HSE03 run on zinc-blende CdTe in F-43m finished: computed largest eigenvalue gap in the neighborhood of the Fermi level = 1.341 eV, computed energy gap between occupied and unoccupied states = 1.341 eV [experiment: band gap 1.56 eV (zincblende, 300 K)]
HISS run on Ti2Ag in I4/mmm, (101) surface, 14.1 Å film finished: electronic DOS in a window of about ±0.2 eV centered on the Fermi energy = 0.462 states/eV per atom
GGA-PBEsol run on RbAuC2 in P4/mmm, neutral Cu interstitial, 32-atom cell, from the pure elements finished: energy of formation = 1.39 eV
DFT-LDA run on trigonal RbAg3CdC6N6 in P312, trigonal, neutral v_C, vs. pure elements, 34 atoms/cell (remark: doubtful: it includes the strain energy of another functional's geometry) finished: energy of formation = 3.41 eV
r2SCAN+D3(BJ)-ATM run on rhombohedral InGa6P7 in R3, rhombohedral, neutral v_P (site 3 of 3), cell size N_atoms = 28 finished: total spin moment ms of the cell = 1 μB, largest local magnetic moment (spin contribution) = 0.081 μB
HSE06 hybrid DFT run on tetragonal TiV2N in P4/nmm, tetragonal, neutral vanadium antisite on the Ti site, vs. pure elements, 32 atoms/cell (remark: doubtful: it includes the strain energy of another functional's geometry) finished: energy of formation = 1.20 eV
DD-r2SCANH run on 2H-SnS2 in P-3m1, Se substituting for Sn, 1 in 9 finished: computed largest eigenvalue gap in the neighborhood of the Fermi level = 2.451 eV, computed energy gap between occupied and unoccupied states = 2.451 eV [experiment: SnS2 (P-3m1): band gap 2.28 eV (single crystal, p-type, halogen-free vapor transport, 5% excess sulfur)]
DFT-LDA run on hexagonal RbScTe2 in P63/mmc, hexagonal, neutral Rb_i, cell size N_atoms = 32 finished: computed largest eigenvalue gap in the neighborhood of the Fermi level = 0.835 eV, computed energy gap between occupied and unoccupied states = 0.000 eV
SOGGA run on trigonal CaAuAs in P31m, trigonal, Ge_As (next to 3 Au and 6 Ca), 1/9 substitution finished: substitution energy = 0.66 eV
r2SCAN meta-GGA run on Nb4Ru5Co in C2/m, (110) surface, 11.9 Å film finished: mean nearest-neighbour (NN) spacing = 2.523 angstrom, slab thickness between the outermost nuclei = 10.88 angstrom, minimum distance between any two atoms = 2.364 angstrom
GGA-PBEsol run on tetragonal ordered Hg0.5Zn0.5Se(110) surface in I-42d, tetragonal, t_film = 6.3 Å finished: surface energy γ = 0.32 J m⁻²
HSE06 hybrid DFT run on BeHgS2 in R3m, Sb substituting for Hg, 1 in 13 (remark: doubtful: it includes the strain energy of another functional's geometry) finished: substitution energy = 1.82 eV